Simulation summary

| Compound | Symmetry | Theory | Remark | Result | lab value |
|---|---|---|---|---|---|
| zinc oxide | No. 160 | PET-OMAD-S (machine-learned potential) | - | frequency of the lowest Γ-point optical mode (negative values denote imaginary frequencies) 74.46 cm^-1; orientation-averaged phonon thermal conductivity at 300 K 38.81 W/m-K; 300 K lattice thermal conductivity (LTC) transverse to the c axis 37.49 W/m-K; c-axis lattice thermal conductivity at 300 K 41.44 W/m-K; isotropic average of the lattice thermal conductivity tensor at 300 K in the absence of isotopic disorder 42.39 W/m-K | ZnO (P63mc): thermal conductivity 54 W/(m K) (single crystal, along c, 300 K); ZnO (wurtzite, P63mc): thermal conductivity 0.54 W/(cm K) (300 K), thermal conductivity 60 W/(m K) (in the basal plane) |
| ScCaSeS | No. 160 | r2SCAN meta-GGA | - | frequency of the lowest Γ-point optical mode (negative values denote imaginary frequencies) 173.8 cm^-1 | - |
| B<sub>3</sub>AlP<sub>3</sub>As | No. 25 | r²SCAN+D3(BJ)-ATM | - | V/N 14.0 Å^3/atom | - |
| Hf2SnSe4Te2 | C2/m | HSE06+D3(BJ) | doubtful: it includes the strain energy of another functional's geometry | energy relative to the composition-weighted average of Hf<sub>3</sub>Se<sub>4</sub>Te<sub>2</sub> and Sn<sub>3</sub>Se<sub>4</sub>Te<sub>2</sub> in their C2/m forms 59.91 meV atom⁻¹ | - |